When BaLiNpO5 (C2/c, no. 15) is calculated with HSE06 hybrid DFT, the calculated bandgap energy is 3.04 eV.
When Ac4AuNaO8 (Cmmm, no. 65) is calculated with r2SCAN meta-GGA, the average net Bader charge per Na atom is 0.87 e, the average net Bader charge per Au atom is 0.98 e, the average net Bader charge per Ac atom is 2.24 e and the average net Bader charge per O atom is -1.35 e.
When SrCaMgBi2 (Cmc21) is calculated with r2SCAN+rVV10, the first-neighbor distance r(Mg–Bi) is 2.88 angstrom, the first-neighbor distance r(Ca–Bi) is 3.22 angstrom and the first-neighbor distance r(Sr–Bi) is 3.39 angstrom.
When Ti2Nb8Rh (C2/m) is calculated with r2SCAN meta-GGA, the ε_2 at 3 eV excluding the intraband (Drude) term is 18 and the ε_2 at 5 eV excluding the intraband (Drude) term is 15.
We ran r2SCAN meta-GGA on Co2InNp2 (P4/mbm, no. 127) and found that its ε_2 at 3 eV excluding the intraband (Drude) term is 15 and its ε_2 at 5 eV excluding the intraband (Drude) term is 11.
We ran r2SCAN+rVV10 on Co2SbTe2 (P6_3/mmc, no. 194) and found that its average net Bader charge per Co atom is -0.05 e, its average net Bader charge per Sb atom is 0.23 e and its average net Bader charge per Te atom is -0.07 e.
We ran r2SCAN meta-GGA on Au3Ca4In (Pmm2, no. 25) and found that its ρ × λ (worst axis) is 33.2 ×10⁻¹⁶ Ω m².
When B2Ca3GePt9 (P-3m1, no. 164) is calculated with r2SCAN meta-GGA, the reflectivity (450 nm) is 53 %, the reflectivity (550 nm) is 62 %, the reflectivity (633 nm) is 58 % and the reflectivity (650 nm) is 58 %.